Simulation summary

HSE06+D3(BJ) predicts that C10H12N2 (P21/c) (at 1 GPa) has a mean electron mass of 1.23 electron masses.
HSE06 hybrid DFT predicts that SrLi₂SiTe₄ (I222) has a mean electron mass of 0.32 electron masses.
r2SCAN meta-GGA gives FeSn₂TaO₈ (Immm) (remark: not the ground state; doubtful) a mean electron mass of 4.31 electron masses.
DFT-LDA predicts that KSbF₆ (Fm3̄m) (under uniaxial strain of +0.5% in the [001] direction) has a mean electron mass of 0.91 electron masses.
HSE12s gives Ga₂Al₄P₃Sb₃ (P4̄m2) (-3.6% equibiaxial strain in (001), other strain components zero) a mean electron mass of 0.26 electron masses.
TPSS gives HfO₃ (Cmcm) a mean electron mass of 0.98 electron masses.
r2SCAN meta-GGA predicts that Y₂SeO₆ (I4̄2m) (-1% (110) biaxial strain) has a mean electron mass of 0.74 electron masses.
TM predicts that NaIrS₂ (P3̄m1) has a mean electron mass of 0.39 electron masses.
vdW-DF2 predicts that C5H4O3 (P21/c) (at 8 GPa) has a mean electron mass of 2.35 electron masses.
r2SCAN meta-GGA predicts that zincblende Si₀.₅Ge₀.₅ (under uniaxial strain of -1% in the [001] direction) has a mean electron mass of 0.27 electron masses.
DFT-LDA gives Rb₂SBr₄ (I4/mmm) a mean electron mass of 0.70 electron masses.
HSE06+D3 gives C₁₂H₈N₂O₄ (P1̄) (at 1 gigapascals) a mean electron mass of 0.91 electron masses.
DFT (PBEsol) gives BaTl2MoWO8 (R3m) a mean electron mass of 1.41 electron masses.
AK13 gives HfO2 (P42/nmc) (+0.8% uniaxial strain along [110]) a mean electron mass of 0.91 electron masses.
HSE06+D3 predicts that BSe (R-3m) has a mean electron mass of 0.34 electron masses.
HSE12 predicts that C₈H₁₈N₂Te₄ (C2/m) has a mean electron mass of 1.16 electron masses.
DFT (PBEsol) gives KSb (P21/c) a mean electron mass of 0.39 electron masses.
r2SCAN meta-GGA gives ordered YTa₀.₇₅Nb₀.₂₅O₄ (C2) a mean electron mass of 4.98 electron masses.
TM predicts that C₃H₉ClSi (P2₁/m) (at 8 gigapascals) has a mean electron mass of 1.12 electron masses.
LAK predicts that As₂S₂Se (R3m) (-0.5% (0001) biaxial strain) has a mean electron mass of 0.20 electron masses.
optB86b-vdW gives Cs4CdZnSn2 (C2/m) a mean electron mass of 0.49 electron masses.
r2SCAN meta-GGA predicts that Ba₅TaSb₃O₁₅ (P3m1) has a mean electron mass of 0.44 electron masses.
HSE06 hybrid DFT gives Ba₃Mg₄Zn₂Sb₆ (P31m) (under uniaxial strain of -2.4% in the [112̄0] direction) a mean electron mass of 0.30 electron masses.
HSE06 hybrid DFT gives CuAgSc₂S₃Te (Cm) (cell parameters taken from CuAgAl₂S₃Te) a mean electron mass of 0.63 electron masses.